Calculated properties

AgCdI3 in R-3, rhombohedral | HSE06 | formation energy: -0.57 eV/atom
H3IrSc in Cmcm, orthorhombic | r2SCAN | formation energy: -0.65 eV/atom